First-principles data

Ni3Si in Pm-3m, 0.2 at.% excess Si | PBEsol + dilute-defect thermodynamics (remark: the same calculation in r2SCAN missed its lab check on diffusion in compounds) | effective activation energy for Ni vacancy-mediated diffusion at 300 °C (formation + migration): 2.45 eV | effective activation energy for Si vacancy-mediated diffusion at 300 °C (formation + migration): 5.54 eV | apparent diffusion activation energy at 300 °C, Si antisite–vacancy complex mechanism, formation plus migration: 2.18 eV | Q_2V,eff at 300 °C (E_f,2V + E_m,2V): 5.28 eV | total effective activation energy Q for diffusion by Ni_i at 300 °C, sum of interstitial formation and migration terms: 4.10 eV | total effective activation energy Q for diffusion by Si_i at 300 °C, sum of interstitial formation and migration terms: 3.72 eV
nickel monosilicide in #62, 0.2 at.% excess Ni | RPBE + dilute-defect thermodynamics (remark: the same calculation in r2SCAN missed its lab check on diffusion in compounds; a lower path may exist) | effective activation energy for Ni vacancy-mediated diffusion along the a axis at 300 °C (formation + migration): 4.26 eV | effective activation energy for diffusion along a via the Ni antisite-vacancy pair at 300 °C (formation + migration): 1.99 eV | effective activation energy for diffusion along a via the Si antisite-vacancy pair at 300 °C (formation + migration): 7.61 eV
dinickel silicide in #62, 0.2 at.% excess Ni | r²SCAN + dilute-defect thermodynamics (remark: this method missed its lab check on diffusion in compounds) | effective activation energy for Ni vacancy-mediated diffusion along the a axis at 300 °C (formation + migration): 2.54 eV | effective activation energy for diffusion along a via the Si antisite-vacancy pair at 300 °C (formation + migration): 5.67 eV | apparent activation energy of a-axis diffusion by the Ni interstitial mechanism at 300 °C, including defect formation and migration: 3.32 eV | apparent activation energy of a-axis diffusion by the Si interstitial mechanism at 300 °C, including defect formation and migration: 5.80 eV
nickel disilicide in #225, 0.2 at.% excess Ni | PBEsol + dilute-defect thermodynamics (remark: the same calculation in r2SCAN missed its lab check on diffusion in compounds; which defect holds an off-stoichiometry is unsure) | effective activation energy for Ni vacancy-mediated diffusion at 300 °C (formation + migration): 3.63 eV | effective activation energy for Si vacancy-mediated diffusion at 300 °C (formation + migration): 1.72 eV | apparent diffusion activation energy at 300 °C, Ni antisite–vacancy complex mechanism, formation plus migration: 2.11 eV | Q_2V,eff at 300 °C (E_f,2V + E_m,2V): 3.28 eV | total effective activation energy Q for diffusion by Ni_i at 300 °C, sum of interstitial formation and migration terms: 3.17 eV | total effective activation energy Q for diffusion by Si_i at 300 °C, sum of interstitial formation and migration terms: 4.44 eV